With r²SCAN+rVV10 with HSE06 band edges, we obtain for Ba2In2O5(100) on top of AlAs(110) a valence offset (film less substrate) of -0.953 eV and a conduction offset (film less substrate) of -0.753 eV.
With r²SCAN+rVV10, we obtain for V2GaC(0001)/HgCdTe2(100) [zincblende (110)] a shortest distance across of 2.62 Å and an interface dipole of 0.566 eV.
Calculations on TiO2(100) (P42/mnm) on top of Sr3P4(010) with r²SCAN+rVV10 with HSE06 band edges yield a valence offset (film less substrate) of -2.40 eV and a conduction offset (film less substrate) of -0.526 eV.
Calculations on P2/c InTaO4(010) on 4H SiC(11-20) with r²SCAN+rVV10 yield a work of separation of 3.32 J/m², a shortest distance across of 1.67 Å and an interface dipole of 0.196 eV.
With r²SCAN+rVV10 with HSE06 band edges, we obtain for ZrSe2(0001) on top of CuGaS2(101) a valence offset (film less substrate) of 0.275 eV and a conduction offset (film less substrate) of -1.06 eV.
Calculations on the PtCoO2(0001)/Y6WO12(10-11) interface with r²SCAN+rVV10 with HSE06 band edges (remark: this method failed a lab check: a barrier's change between two metals on one substrate) yield an electron barrier of 1.17 eV and a hole barrier of 3.25 eV.
With r²SCAN+rVV10 with HSE06 band edges, we obtain for the Re(0001)/GaSe(0001) (P63/mmc) interface, lattice match 2 (remark: this method failed a lab check: a barrier's change between two metals on one substrate) an electron barrier of 0.541 eV and a hole barrier of 1.25 eV.
With DFT-r2SCAN, we obtain for Sc3GaN [Pm-3m] a magnetic moment of 0.00 μB per atom.